DFT results

Within HSE06 hybrid DFT, Pd on Ga's site in zinc-blende GaSb (F-43m) (remark: this charge state isn't settled) is found to have a closest palladium–antimony distance, charge state +1 of 2.56 Å, a distance of the Pd atom from the lattice site, charge +1 of 0.15 Å, a closest palladium–antimony distance, charge state 0 of 2.56 Å, a distance of the Pd atom from the lattice site, charge 0 of 0.07 Å, a closest palladium–antimony distance, charge state -1 of 2.55 Å and a distance of the Pd atom from the lattice site, charge -1 of 0.02 Å.